Calculations on Zr3TiHf2Ge4 (Amm2) with PET-MAD-S 1.6 (machine-learned potential) yield a Voigt–Reuss–Hill shear modulus of 68.35 GPa, a modulus of elasticity (Hill average) of 170.3 GPa, a polycrystalline Poisson's ratio ν (Hill average) of 0.246, a polycrystalline longitudinal elastic wave velocity v$_l$ of 4.858 km s⁻¹, a transverse sound velocity v$_t$ of the polycrystalline aggregate of 2.821 km s⁻¹ and an elastic-constant Debye temperature T$_D$ of 350.9 K.

With HISS, we obtain for WTa$_5$Ag$_2$ (P$\bar{4}$m2) a softest optical mode frequency at q = 0 (negative if unstable) of -58.01 1/cm.

Calculations on high quartz (SiO$_2$) (+1.6% uniaxial strain along [0001], other dimensions held) with r²SCAN yield an electron effective mass of 0.52 mₑ. As measured, SiO2 (amorphous) has an electron mass of 0.5 m_e (film, tunnelling effective mass, thermally grown thin oxide, Fowler-Nordheim tunnelling).

Calculations on Ca$_4$Ni$_4$Cd (C2/m) (on the lattice of Ca4Ni4Ga) with LDA yield a density of electronic states g(E) within roughly 0.2 eV on either side of the Fermi level of 0.508 states/eV per atom.

Calculations on Fe$_2$PtAl$_3$ (P4/mmm) (+2% uniaxial strain along [100]) with GGA-PBEsol yield a volume of 12.3 Å3/atom.

Calculations on AgZnCdTlS$_4$ (Ama2) with r²SCAN yield a calculated band-gap energy of 0.66 eV.

With Stillinger-Weber (force field), we obtain for Cd$_6$S$_4$SeTe (Cm) (remark: without LO-TO splitting) a top zone-centre optical mode of 371 1/cm.

With WC, we obtain for ZnMnGe (P4/nmm) (on the lattice of MgMnGe) a density of electronic states g(E) within roughly 0.2 eV on either side of the Fermi level of 0.499 states/eV per atom, a spin polarisation in the vicinity of the Fermi level of -38.70 % and a maximum local spin moment of 2.414 μB.

Calculations on Pb2Hf2ZrO8 (C2/m) (at 10 GPa) with r²SCAN yield a calculated lowest direct band-gap energy E$_{dir}$ of 3.666 eV.

Calculations on Fe$_2$PtPd (Pmmm) with N12 yield a calculated band-gap energy of 0.00 eV.

With MACE-MPA-0 (machine-learned potential), we obtain for ZnBiP (P3m1) (remark: without LO-TO splitting) a top zone-centre optical mode of 182 1/cm.

Calculations on Pb$_4$CdTe$_5$ (P$\bar{6}$m2) with TPSS (remark: doubtful: it includes the strain energy of another functional's geometry) yield a formation enthalpy of -0.27 eV per atom.

Calculations on Cu4In2Al2S6TeSe (P1) with MACE-MPA-0 (machine-learned potential) yield a volume of 21.8 Å3/atom.

With GGA-PBEsol, we obtain for Ruddlesden-Popper Sr$_2$SnO$_4$ (I4/mmm) (-3% uniaxial strain along [110], other dimensions held) a ΔE vs. the undeformed cell of 8.957 meV per atom and an applied uniaxial stress (σ > 0 for tension) of -6.481 GPa.

Calculations on Sc$_4$Pd$_4$SnPb (P4/mbm) with r²SCAN yield a crystallographic density D$_x$ of 8.018 g/cm3, a nearest-neighbor distance averaged over all atoms of 2.796 Å, an a-axis lattice constant of 7.623 Å and a c lattice constant of 6.639 Å.

Calculations on SnZn$_4$Se$_5$ (I$\bar{4}$m2) with PET-MAD-S 1.6 (machine-learned potential) yield a volume of 25.2 Å3/atom.

With GLLB-SC, we obtain for Se$_3$S (C2) (C2 order with 50% unlike pairs) a calculated band-gap energy of 2.49 eV.

Calculations on Hf$_3$Si$_3$N$_8$ (C2) with PET-OMAD-S+D3(BJ) (machine-learned potential) yield a bulk modulus B$_0$ of 181 GPa.

Calculations on Au$_9$AlSn$_2$ (P4/mmm) with GGA-PBEsol yield a formation enthalpy of -0.10 eV per atom.

With HSE06, we obtain for Y$_4$N$_2$STe$_2$ (C2/m) (-0.8% uniaxial strain along [001]) a calculated lowest direct band-gap energy E$_{dir}$ of 1.774 eV, a ΔE vs. the undeformed cell of 0.255 meV per atom and an applied uniaxial stress (σ > 0 for tension) of -0.360 GPa.

With PBEsol+DMFT, we obtain for MgTiBr$_6$ (R$\bar{3}$) a largest long-lived d-shell local moment in the paramagnetic state of 0.000 μB and a largest equal-time local magnetic moment of any d shell of 1.348 μB.

With GFN1-xTB (tight binding), we obtain for GeSiC$_3$ (Imm2) (at 5 GPa) a density of electronic states g(E) within roughly 0.2 eV on either side of the Fermi level of 0.063 states/eV per atom.

With rev-vdW-DF2, we obtain for MgSn$_5$O$_6$ (P4mm) (+1% biaxial strain in the (001) plane) an electron effective mass of 0.39 mₑ.

Calculations on Sr$_3$MnN$_3$ (P6$_3$/m) (spins ferromagnetic) with mBEEF (remark: doubtful: it includes the strain energy of another functional's geometry) yield a formation enthalpy of -0.80 eV per atom.